* BiLaS (space group No. 129), -0.8% (001) biaxial strain: r2SCAN E(ε) − E(0) 2.203 meV per atom, mean in-plane stress σ∥ (positive = tensile) -1.499 GPa